Calculated properties

Crystal & Space group & System & Theory & Work function Φ [eV] \\
\hline
IrRhZnGa & F-43m & (110) surface, 4.2 Å film & HSE12 & 4.82 \\
TaPdTe$_{5}$ (tantalum palladium telluride) & Cmcm, no. 63 & 2D slab, 2-layer stack & DFT (LDA) & 5.03 \\